Computed values

Crystal & System & Method & Remark & Result \\
\hline
SiH2(NEt2)2 adsorbed on Si0.5Ge0.5(100), with OH on each dimer's Si and H on its Ge, on alternate sides of the row & not dissociated, surface concentration 0.41E14 cm-2 & rev-vdW-DF2//r2SCAN+rVV10 & not checked against measurements; one random arrangement of the alloy & electronic adsorption energy ΔE_ads, exothermic negative -0.79 eV \\
Rh(C₂H₄)₂(acac) adsorbed on Rh(111) precovered with 10.2 Si per nm² & 1.57 nm² cell, acac: acetylacetonate & r2SCAN+rVV10//rev-vdW-DF2 & the same calculation in rev-vdW-DF2 missed its lab check on clean surfaces; the surface itself rearranges; a bond is so stretched that an adsorbate may be little more than its pieces; an adsorbed state may be short-lived; the slab's lower magnetic state isn't used & adsorbate binding energy (negative = attractive) -4.28 eV \\
WF₆ adsorbed on the bare a-HfO₂ surface (a = amorphous) & not dissociated, surface concentration 0.84E14 cm-2 & r2SCAN+rVV10 & not checked against measurements; one small patch, and a learned potential made the glass; at best metastable, as a reacted form is lower in r2SCAN+rVV10; a bond of the surface opens & electronic adsorption energy ΔE_ads, exothermic negative -2.80 eV \\
Si₂Cl₆ adsorbed on Si-terminated IrSi(011) (axes b < a < c) with 19.1 Ir per nm² adsorbed beforehand & 1.57 nm² of surface per periodic cell & RPBE//rev-vdW-DF2 & the same calculation in rev-vdW-DF2 missed its lab check on clean surfaces; the surface itself rearranges & adsorbate binding energy (negative = attractive) 0.62 eV \\
OH on α-cristobalite SiO₂(101) with 4.9 NH₂/nm² & not dissociated, surface concentration 0.61E14 cm-2 & RPBE-D3//r2SCAN+rVV10 & not checked against measurements; the surface is metastable, as it has a lower form; at best metastable, as a reacted form is lower in r2SCAN+rVV10 & electronic adsorption energy ΔE_ads, exothermic negative -0.45 eV \\
MoO₂Cl₂ on the fully Ge–Cl terminated Ge(111) surface & not dissociated, surface concentration 0.80E14 cm-2 & rev-vdW-DF2//r2SCAN+rVV10 & not checked against measurements & electronic adsorption energy ΔE_ads, exothermic negative -0.26 eV \\
adsorbed Al(CH₃)I₂ on θ-CuAl₂(101) with mixed Al/Cu termination & - & optB88-vdW//rev-vdW-DF2 & the same calculation in rev-vdW-DF2 missed its lab check; some starts fell apart, so it may be short-lived & adsorbate binding energy (negative = attractive) -1.71 eV; energy of formation from Al(s), CH₄(g), HI(g) and H₂(g) -3.22 eV \\
N₂ on GaN(0001), top Ga atoms three-quarters NH₂-terminated and one-quarter NH₃-terminated & not dissociated, surface concentration 0.95E14 cm-2 & RPBE-D3//r2SCAN+rVV10 & not checked against measurements; the slab has an unscreened polarization field & electronic adsorption energy ΔE_ads, exothermic negative -0.10 eV \\
Ta(CH3)3Cl2 adsorbed on Si-terminated TaSi2(10-12) precovered with 13.8 H per nm² & 1.53 nm² cell & optB88-vdW//rev-vdW-DF2 & the same calculation in rev-vdW-DF2 missed its lab check on clean surfaces & adsorbate binding energy (negative = attractive) -0.74 eV \\
CoH(PF₃)₄ on Si-terminated CoSi₂(111) with a preadsorbed CH₃ density of 4.0 × 10¹⁴ cm⁻² & 1.49 nm² of surface per periodic cell & optB88-vdW//rev-vdW-DF2 & the same calculation in rev-vdW-DF2 missed its lab check on clean surfaces & adsorbate binding energy (negative = attractive) -0.83 eV; change in adsorption energy relative to the clean surface (positive = weaker binding) -0.09 eV \\
atomic Cl adsorbed on Ru/Si-terminated CsCl-type RuSi(110) precovered with 3.1 Cl per nm² & 0.97 nm² of surface per periodic cell & RPBE//rev-vdW-DF2 & the same calculation in rev-vdW-DF2 missed its lab check on clean surfaces & adsorbate binding energy (negative = attractive) -2.67 eV; change in adsorption energy relative to the clean surface (positive = weaker binding) -0.15 eV \\
RuO₄ on the fluorinated (111) surface of bixbyite Y₂O₃ carrying 3.1 bridging F atoms per nm² & not dissociated, surface concentration 0.52E14 cm-2 & HSE06-D3//r2SCAN+rVV10 & not checked against measurements & electronic adsorption energy ΔE_ads, exothermic negative -1.08 eV \\
CH3CH2OH adsorbed on Ru(0001) precovered with 1.3 hfac per nm² & 1.59 nm² cell, hfac: hexafluoroacetylacetonate & optB88-vdW//rev-vdW-DF2 & the same calculation in rev-vdW-DF2 missed its lab check on clean surfaces & adsorbate binding energy (negative = attractive) -1.46 eV \\
Co(tmeda)Cl2 adsorbed on Co/Si-terminated CoSi(100) precovered with 10.2 H per nm² & 1.56 nm² cell, tmeda: tetramethylethylenediamine & r2SCAN+rVV10//rev-vdW-DF2 & the same calculation in rev-vdW-DF2 missed its lab check on clean surfaces; the slab's lower magnetic state isn't used & adsorbate binding energy (negative = attractive) -0.81 eV \\
Al(CH₃)₃ on Mo(321) with 3.0 preadsorbed (CH₃)₃CN per nm² & 1.67 nm² of surface per periodic cell & RPBE//rev-vdW-DF2 & the same calculation in rev-vdW-DF2 missed its lab check on clean surfaces; it may split as it lands; the layer has a lower arrangement that the search missed; the search may have missed a lower arrangement of the layer & adsorbate binding energy (negative = attractive) 0.56 eV \\
iPrOH adsorbed on bare wurtzite ZnO(10-10) & coverage 0.75 per nm², intact & HSE06-D3//r2SCAN+rVV10 & - & electronic adsorption energy ΔE_ads, exothermic negative -1.57 eV \\